Compound & Functional & Interface energy [J/m²] \\
\hline
NiGe on AlSb(001) & r2SCAN & 0.83 \\